First-principles data

* ORb [Fm-3m]: DFT-r2SCAN V/N 22.8 A^3/atom